First-principles data

With r2SCAN, we obtain for SrLa3SbSe4 [P21/m] an E_f of -2.14 eV/atom.

Calculations on Ta5Ni2C5 [I4/mmm] with r2SCAN yield an E_f of -0.54 eV/atom.

Calculations on Cm4CN [P4122] with r2SCAN+rVV10 yield an E_f of -0.64 eV/atom.

Calculations on SrNbVO₆ [C2] with r2SCAN yield an E_f of -2.98 eV/atom.

Calculations on Li₂GeIrO₆ [R3] with r2SCAN yield an E_f of -1.47 eV/atom.

With r2SCAN, we obtain for TaNbSi₂N₆ [P3m1] an E_f of -1.03 eV/atom.

Calculations on Cu₆InO₈ [Fm3̄m] with r2SCAN+U yield an E_f of -0.93 eV/atom.

Calculations on CoAlBO₄ [Pnma] with r2SCAN+U yield an E_f of -2.56 eV/atom.

With PBEsol, we obtain for CoBe₃ [Pm3̄m] an E_f of -0.23 eV/atom.

With r2SCAN, we obtain for CuGa₂Si₂N₅ [Pna2₁] an E_f of -0.79 eV/atom.

Calculations on keutschite (AgCu₂AsS₄) with r2SCAN+rVV10 yield an E_f of -0.24 eV/atom.

Calculations on Sc₂In₂N₃ [P3m1] with r2SCAN yield an E_f of -1.22 eV/atom.

Calculations on zinc tin antimonide [R3m] with r2SCAN+rVV10 yield an E_f of -0.05 eV/atom.

Calculations on Cu₂ZnGe₂ [I4₁/amd] with r2SCAN yield an E_f of 0.18 eV/atom.

With r2SCAN, we obtain for Mn₃FeGe₃ [C2/m] an E_f of -0.09 eV/atom.

Calculations on Cu₂HgSe₂ [P2₁/c] with r2SCAN+rVV10 yield an E_f of -0.16 eV/atom.

With r2SCAN, we obtain for Li₂Cu₂O₃ [P1̄] an E_f of -1.31 eV/atom.

With r2SCAN, we obtain for BaTi₅GaN₂ [Cmcm] an E_f of -1.04 eV/atom.

Calculations on NiAu4S3 [Pm] with r2SCAN+rVV10 yield an E_f of -0.13 eV/atom.

With r2SCAN, we obtain for Fe₂AlB₂ [Pbam] an E_f of -0.32 eV/atom.

Calculations on BiTi₂O₅ [P2₁/m] with r2SCAN+U+rVV10 yield an E_f of -2.73 eV/atom.

Calculations on SrI2 [Pbca] with r2SCAN yield an E_f of -1.95 eV/atom. Experimentally, it has a formation enthalpy of -135.5 kcal/mol (298 K).

With r2SCAN, we obtain for Ca₂YP [P3m1] an E_f of -0.87 eV/atom.

Calculations on Sr₄Fe₆O₁₂Te [I4̄3m] with r2SCAN yield an E_f of -2.13 eV/atom.

Calculations on Ti2O3 [C2/m] with r2SCAN+U yield an E_f of -3.14 eV/atom. Experiment gives Ti2O3 (Cr2O3 type, R-3c) a formation enthalpy of -375.5 kcal/mol (298 K).

With r2SCAN+rVV10, we obtain for BiRuO4 [C2/c] an E_f of -1.26 eV/atom.

Calculations on CsFeO₂ [I4̄2d] with r2SCAN+U yield an E_f of -1.78 eV/atom.

With r2SCAN+rVV10, we obtain for Fe₃Zn₃As₄ [Pmmn] an E_f of -0.07 eV/atom.

With r2SCAN, we obtain for Sr4O2(SO4)S [P21] an E_f of -2.48 eV/atom.

With r2SCAN+U, we obtain for Sr₃MnO₅ [P4/mmm] an E_f of -2.80 eV/atom.

Calculations on NbF [Pmmn] with r2SCAN yield an E_f of -1.82 eV/atom.

With r2SCAN+rVV10, we obtain for Ge₂WO₇ [P2₁] an E_f of -2.04 eV/atom.